Calculated properties

With DFT-PBEsol, we obtain for the (110) surface of FeCo2Pt [P4mm] (7.4 Å film) a mean distance to the closest neighbouring atom of 2.404 Å, an extent of the slab's atomic coordinates along the surface normal of 5.692 Å and a separation of the closest pair of atoms of 2.301 Å.
With DFT-HSE06, we obtain for the (010) surface of CsVCl6 [C2/m, no. 12] (6.9-Å-thick slab) a mean distance to the closest neighbouring atom of 2.399 Å, an extent of the slab's atomic coordinates along the surface normal of 6.880 Å and a separation of the closest pair of atoms of 2.202 Å.
With DFT-r2SCAN, we obtain for the (110) surface of Ca2AuN [Cmcm] (6.8 Å film) a mean distance to the closest neighbouring atom of 2.412 Å, an extent of the slab's atomic coordinates along the surface normal of 5.540 Å and a separation of the closest pair of atoms of 2.190 Å.
Calculations on the (11-20) surface of AuAg2In [P-3m1] (9.1 Å film) with DFT-r2SCAN yield a mean distance to the closest neighbouring atom of 2.811 Å, an extent of the slab's atomic coordinates along the surface normal of 8.411 Å and a separation of the closest pair of atoms of 2.753 Å.
Calculations on the (110) surface of Ga2GeS [I-42d, no. 122] (4.0-Å-thick slab) with DFT-r2SCAN yield a mean distance to the closest neighbouring atom of 2.358 Å, an extent of the slab's atomic coordinates along the surface normal of 3.130 Å and a separation of the closest pair of atoms of 2.293 Å.
With DFT-HSE06, we obtain for Rb2OsO2F4 [C2/m, no. 12] (remark: doubtful: two programs disagree under PBEsol) a mean distance to the closest neighbouring atom of 2.129 Å, a unit cell dimension a of 10.23 Å, a unit-cell edge length b of 6.187 Å, a lattice parameter c of 4.896 Å and an average distance between Rb and its 12 nearest neighbours of 3.085 Å.
Calculations on the (110) surface of Ba2As [Fm-3m] (8.2 Å film) with DFT-r2SCAN yield a mean distance to the closest neighbouring atom of 3.336 Å, an extent of the slab's atomic coordinates along the surface normal of 5.524 Å and a separation of the closest pair of atoms of 3.313 Å.
Calculations on the (111) surface of Fe3As [Pm-3m, no. 221] (4.1-Å-thick slab) with DFT-PBEsol yield a mean distance to the closest neighbouring atom of 2.431 Å, an extent of the slab's atomic coordinates along the surface normal of 2.416 Å and a separation of the closest pair of atoms of 2.389 Å.
With DFT-PBEsol, we obtain for a (101) film of WRh3Al2 (about 11 Å thick ({301} on the underlying tetragonal axes), with Ti for the outermost Al) a mean distance to the closest neighbouring atom of 2.522 Å, a thickness t measured between outermost atomic centres of 10.31 Å and a d_NN between a substituted site and the rest of the film of 2.425 Å.
With DFT-PBEsol, we obtain for a (10-10) film of BaGa5 (about 8 Å thick, with Au for the outermost Ga) a mean distance to the closest neighbouring atom of 2.651 Å, a thickness t measured between outermost atomic centres of 5.971 Å and a d_NN between a substituted site and the rest of the film of 2.520 Å.
With DFT-r2SCAN, we obtain for the (10-10) surface of Hf6AlAs2 [P-62m] (12.5 Å film) a mean distance to the closest neighbouring atom of 2.744 Å, an extent of the slab's atomic coordinates along the surface normal of 10.87 Å and a separation of the closest pair of atoms of 2.669 Å.
Calculations on the (110) surface of TiPtAu [I4mm] (7.1 Å film) with DFT-r2SCAN yield a mean distance to the closest neighbouring atom of 2.635 Å, an extent of the slab's atomic coordinates along the surface normal of 4.904 Å and a separation of the closest pair of atoms of 2.544 Å.
With DFT-r2SCAN, we obtain for the (100) surface of FePt3Ga [C2/c, no. 15] (6.5-Å-thick slab) a mean distance to the closest neighbouring atom of 2.527 Å, an extent of the slab's atomic coordinates along the surface normal of 4.577 Å and a separation of the closest pair of atoms of 2.491 Å.
With r²SCAN+rVV10, we obtain for a two-dimensional (2D) nanosheet of lithium fluorosulfate (LiSO3F) [C2/m, no. 12] (2 ML) a mean distance to the closest neighbouring atom of 1.537 Å, a thickness t measured between outermost atomic centres of 10.55 Å and a mean layer spacing of 4.697 Å.
With DFT-HSE06, we obtain for the (010) surface of BeGeN2 [Pna21, no. 33] (14.8-Å-thick slab) a mean distance to the closest neighbouring atom of 1.745 Å, an extent of the slab's atomic coordinates along the surface normal of 13.25 Å and a separation of the closest pair of atoms of 1.588 Å.
With DFT-HSE06, we obtain for the (010) surface of sodium nickel dioxide (NaNiO2) [P21/c, no. 14] (13.5-Å-thick slab) a mean distance to the closest neighbouring atom of 1.968 Å, an extent of the slab's atomic coordinates along the surface normal of 12.32 Å and a separation of the closest pair of atoms of 1.831 Å.
With DFT-r2SCAN, we obtain for the (010) surface of ZrNiGe [Pnma, no. 62] (5.8-Å-thick slab) a mean distance to the closest neighbouring atom of 2.466 Å, an extent of the slab's atomic coordinates along the surface normal of 4.226 Å and a separation of the closest pair of atoms of 2.335 Å.
With DFT-r2SCAN, we obtain for the (0001) surface of MgAg3In3 [R-3, no. 148] (11.1-Å-thick slab) a mean distance to the closest neighbouring atom of 2.875 Å, an extent of the slab's atomic coordinates along the surface normal of 9.470 Å and a separation of the closest pair of atoms of 2.829 Å.
With DFT-r2SCAN, we obtain for the (110) surface of Ca3Mg4Sc [P4/mmm, no. 123] (13.4-Å-thick slab) a mean distance to the closest neighbouring atom of 3.250 Å, an extent of the slab's atomic coordinates along the surface normal of 11.27 Å and a separation of the closest pair of atoms of 2.997 Å.
With DFT-PBEsol, we obtain for the (010) surface of Na3Sr2CaSb2Bi [Amm2, no. 38] (7.0-Å-thick slab) a mean distance to the closest neighbouring atom of 3.076 Å, an extent of the slab's atomic coordinates along the surface normal of 5.555 Å and a separation of the closest pair of atoms of 2.989 Å.
With DFT-PBEsol, we obtain for the (110) surface of Cr3Rh7 [C2/m, no. 12] (14.4-Å-thick slab) (remark: not the ground state) a mean distance to the closest neighbouring atom of 2.552 Å, an extent of the slab's atomic coordinates along the surface normal of 13.41 Å and a separation of the closest pair of atoms of 2.479 Å.
Calculations on the (100) surface of Sc5Co [C2/m, no. 12] (5.1-Å-thick slab) with DFT-r2SCAN yield a mean distance to the closest neighbouring atom of 2.766 Å, an extent of the slab's atomic coordinates along the surface normal of 2.937 Å and a separation of the closest pair of atoms of 2.682 Å.
Calculations on the (311) surface of Ag [Fm-3m] (12.2 Å film) with DFT-r2SCAN yield a mean distance to the closest neighbouring atom of 2.846 Å, an extent of the slab's atomic coordinates along the surface normal of 10.91 Å and a separation of the closest pair of atoms of 2.817 Å.
With DFT-HSE06, we obtain for the (10-10) surface of Cd3S2Te [P63mc, no. 186] (3.7-Å-thick slab) a mean distance to the closest neighbouring atom of 2.511 Å, an extent of the slab's atomic coordinates along the surface normal of 3.174 Å and a separation of the closest pair of atoms of 2.451 Å.
With DFT-PBEsol, we obtain for the (101) surface of TiCo5Al4 [P4/mmm, no. 123] (8.4-Å-thick slab) a mean distance to the closest neighbouring atom of 2.393 Å, an extent of the slab's atomic coordinates along the surface normal of 7.648 Å and a separation of the closest pair of atoms of 2.290 Å.
With DFT-r2SCAN, we obtain for the (110) surface of L21 ScCu2Ga (6.5-Å-thick slab) a mean distance to the closest neighbouring atom of 2.600 Å, an extent of the slab's atomic coordinates along the surface normal of 4.610 Å and a separation of the closest pair of atoms of 2.557 Å.
With DFT-r2SCAN, we obtain for the (10-10) surface of TiV2 [P63/mmc, no. 194] (13.0-Å-thick slab) a mean distance to the closest neighbouring atom of 2.528 Å, an extent of the slab's atomic coordinates along the surface normal of 11.41 Å and a separation of the closest pair of atoms of 2.133 Å.
With DFT-PBEsol, we obtain for the (10-10) surface of K5CuSb2 [R-3m] (6.8 Å film) a mean distance to the closest neighbouring atom of 3.013 Å, an extent of the slab's atomic coordinates along the surface normal of 6.462 Å and a separation of the closest pair of atoms of 2.392 Å.
With DFT-r2SCAN, we obtain for the (11-20) surface of Mg4Ag3Ge [R-3m, no. 166] (4.7-Å-thick slab) a mean distance to the closest neighbouring atom of 2.793 Å, an extent of the slab's atomic coordinates along the surface normal of 2.609 Å and a separation of the closest pair of atoms of 2.780 Å.
With DFT-PBEsol, we obtain for the (100) surface of NaNpCO5 [Pmn21, no. 31] (9.7-Å-thick slab) a mean distance to the closest neighbouring atom of 1.599 Å, an extent of the slab's atomic coordinates along the surface normal of 9.999 Å and a separation of the closest pair of atoms of 1.250 Å.
Calculations on the (110) surface of Ca2Ru3O8 [C2/m, no. 12] (9.9-Å-thick slab) with DFT-r2SCAN yield a mean distance to the closest neighbouring atom of 1.993 Å, an extent of the slab's atomic coordinates along the surface normal of 9.114 Å and a separation of the closest pair of atoms of 1.760 Å.
With DFT-r2SCAN, we obtain for the (10-11) surface of La2Y3 [R-3m, no. 166] (9.3-Å-thick slab) a mean distance to the closest neighbouring atom of 3.502 Å, an extent of the slab's atomic coordinates along the surface normal of 8.282 Å and a separation of the closest pair of atoms of 3.435 Å.